Calculated properties

Within LDA, trigonal CoFeNi [P3m1] (in the RuCoNi lattice) is found to have a density of states within about 0.2 eV of the Fermi energy of 1.297 states/eV per atom, a spin polarisation in the vicinity of the Fermi level of -58.13 % and a max. atomic spin moment ms of 2.478 Bohr magnetons.
CdZn3S3Se [R3m] was studied in r²SCAN, where its density of states within about 0.2 eV of the Fermi energy equals 0.091 states/eV per atom.